First-principles data

CuAu-ordered GaAlAs2 [P-4m2] / revPBE (remark: doubtful: it includes the strain energy of another functional's geometry) / total-energy difference E − E(ordered R3m) 0.805 meV atom⁻¹
SbAs [P21/m] / DFT-HSE06 (remark: doubtful: it includes the strain energy of another functional's geometry) / total-energy difference E − E(ordered R3m) 94.74 meV atom⁻¹